Task: estimate the PBE0@PBE result for a slab model of the (110) surface of aluminum arsenide (AlAs) (around 14 angstroms thick, outermost arsenic swapped out for antimony).
Answer: computed bandgap 1.5 eV

Q: What does HSE06@PBE give for kieserite-type ZnH2SeO5?
A: The computed bandgap is 4.7 eV.